First-principles data

## ScGaN₂ (No. 156), (11-20) slab, film thickness 10.1 Å
PW91 results
computed E_gap: 1.95 eV

## Ba2CuO3 (Immm), (001) surface, 19.4 Å film
DFT-PBEsol results
computed E_gap: 0.00 eV

## BaSi2 (P6/mmm), (11-20) surface, 4.1 Å film
PBE+D3(BJ) results
computed E_gap: 0.00 eV
experiment: bulk BaSi2 (phase not stated): band gap 1.3 eV (approximate value)

## ZnGeBr6 (R3), sheet, 1 layer
HSE06@PBE results
computed E_gap: 2.48 eV

## LaTaO₄ (No. 13)
PBE0@PBE results
computed E_gap: 6.54 eV

## GaAlN2 (P3m1), (11-20) surface, 9.4 Å film
HSE06@PBE results
computed E_gap: 3.62 eV

## Li₅In₄, slab cut parallel to the (0001) plane, parent-cubic {111} orientation, thickness of about 9 Å, with replacement of the outermost lithium by cadmium
DFT (r2SCAN) results
computed E_gap: 0.00 eV

## ilmenite-type MgSnO₃
HSE06@PBE results
computed E_gap: 4.39 eV
experiment: MgSnO3 (phase not stated): optical gap 3.38 eV (film, direct allowed, spray-deposited from 1:1 Mg:Sn solution, annealed at 500 C, Tauc plot)

## Li, slab cut parallel to the (11-20) plane, ≈8 Å thick, Li → Y substitution at the outermost Li sites
DFT-PBEsol results
computed E_gap: 0.00 eV

## Ga₄AlP₄Sb (No. 8)
RPBE results
computed E_gap: 0.79 eV

## PdNiSi₂ (No. 25), (1 1 0) slab, film thickness 6.8 Å
DFT (LDA) results
computed E_gap: 0.00 eV

## Be₂Ge₂As₃P (No. 6)
optB88-vdW results
computed E_gap: 0.00 eV